DFT results

2H-WSe2 (space group #194), nitrogen-vacancy pair (N_Se–Va_Se), 2H structure, lattice parameters fixed at measured values, net charge +1 | r²SCAN (remark: such values missed their lab check, which had only other elements) | W 4f ΔBE (initial state, defective minus perfect crystal, 3-atom average at 1.9 Å from the defect center): 0.73 eV | Se 3d ΔBE (initial state, defective minus perfect crystal, 6-atom average at 3.6 Å from the defect center): 0.52 eV | Se 3d ΔBE (initial state, defective minus perfect crystal, 6-atom average at 3.7 Å from the defect center): 0.44 eV
tungstenite (WS2) (space group #194), chlorine-hydrogen pair (Cl_S–H_i), 2H structure, lattice parameters fixed at measured values, net charge 0 | r²SCAN (remark: such values missed their lab check, which had only other elements) | initial-state W 4f BE shift vs. pristine bulk (one atom at 2.5 Å from the defect center, lower-valued of 2 distinct environments there): -0.73 eV | initial-state W 4f core-level binding energy shift relative to the pristine crystal, averaged over 2 atoms at 2.5 Å from the defect center (higher value of 2 inequivalent site types at that distance): 0.23 eV | S 2p ΔBE (initial state, defective minus perfect crystal, 3-atom average at 3.0 Å from the defect center): -0.04 eV | S 2p ΔBE (initial state, defective minus perfect crystal, 2-atom average at 3.2 Å from the defect center): 0.02 eV | S 2p ΔBE (initial state, defective minus perfect crystal, 2-atom average at 3.5 Å from the defect center): 0.06 eV | S 2p ΔBE (initial state, defective minus perfect crystal, 2-atom average at 3.6 Å from the defect center): 0.01 eV